Simulation summary

* PbBa2S3 (P-3m1), 17% unlike-species pairs, P-3m1 ordering: DFT (r2SCAN) mean atomic volume 30.9 Å³/atom
* Al4GaNP4 (Imm2), +2% uniaxial strain along [001], other dimensions held: GFN1-xTB (tight binding) energy relative to the unstrained structure 2.485 meV/atom, uniaxial tensile stress (negative in compression) 1.995 GPa